Crystal & Space group & Functional & Static dielectric constant \\
\hline
trigonal AlBN2 & P3m1 & GGA-PBE & 10.7 \\